r²SCAN+rVV10, against HSE06's band edges gives an O vacancy defect in barium zinc oxysulfide (Cmcm, #63) a donor ionization energy of 1.87 eV and an ionization energy of the deepest defect level, measured from the nearer band edge of 1.51 eV.